Crystal & Space group & Case & Method & Remark & Net magnetic moment [μB per atom] \\
\hline
rutile manganese dioxide & - & - & TASK & - & 0.00 \\
PtCoNi14 & Amm2, #38 & - & HSE06 & - & 0.90 \\
Ti5TaCo6 & Cmmm, #65 & - & r2SCAN & doubtful: two programs disagree under PBEsol & 0.53 \\
MnFePtCo & Imm2, #44 & [100] axis strained uniaxially by -3.6% & r2SCAN & - & 0.00 \\
TiVMo2O6 & R3, #146 & [0001] axis strained uniaxially by +1% & r2SCAN & doubtful & 0.31 \\
OsCl2F6 & R-3 & - & optB88-vdW+SOC & - & 0.20 \\
PuGa & I4/mmm & - & PBEsol+D3(BJ)-ATM & doubtful: it relaxed to a cell whose proportions differ from the given one's by over 8% & 2.53 \\
VBr3 (vanadium(III) bromide) & - & 2D form, in the VCl3 lattice & r2SCAN & - & 0.50 \\